crystal	symmetry	case	functional	remark	result
cristobalite-type BPO4	I-4, No. 82	silicon atom occupying a boron lattice site (SiB), 1 out of 5	r2SCAN	-	total magnetic moment per cell 1 Bohr magnetons; maximum site-projected spin moment 0.260 Bohr magnetons
rhombohedral TiMg2GeO6	R3, No. 146	gallium atom occupying a titanium lattice site (GaTi), 1 out of 4	PBEsol	-	total magnetic moment per cell 1 Bohr magnetons; maximum site-projected spin moment 0.085 Bohr magnetons
monoclinic TiBaO3	Pm, No. 6	neutral vacant oxygen site (VO) (next to 2 Ti), supercell size: 30 atoms	PBEsol	doubtful: the moment doesn't fit the electron count, so bands are partly filled on this k-mesh	total magnetic moment per cell 1.359 Bohr magnetons; maximum site-projected spin moment 0.161 Bohr magnetons
Al2PAs	R3m	neutral P interstitial, under +1.2% of biaxial strain in the (0001) plane ({111} on the underlying cubic axes), 28-atom cell	PBEsol	-	total magnetic moment per cell 0.999 Bohr magnetons; maximum site-projected spin moment 0.120 Bohr magnetons
rock-salt CaS	Fm-3m, No. 225	phosphorus atom occupying a sulfur lattice site (PS), with 6.25% phosphorus	PBEsol	-	total magnetic moment per cell 1 Bohr magnetons; maximum site-projected spin moment 0.412 Bohr magnetons
hexagonal FeCrB4	P-6m2, No. 187	neutral vacant boron site (VB) (site 1 of 2), supercell size: 24 atoms	LDA	doubtful	total magnetic moment per cell 1.936 Bohr magnetons
trigonal ordered GaSe0.875S0.125	P3m1, No. 156	arsenic atom occupying a selenium lattice site (AsSe) (site 4 of 7), with 14.3% arsenic	LDA	doubtful	total magnetic moment per cell 0.073 Bohr magnetons; maximum site-projected spin moment 0.031 Bohr magnetons
monoclinic BiYCd2O4Br2	Pm, No. 6	sulfur atom occupying a bromine lattice site (SBr) (2-fold site), with 25% sulfur	PBEsol	-	total magnetic moment per cell 1 Bohr magnetons; maximum site-projected spin moment 0.370 Bohr magnetons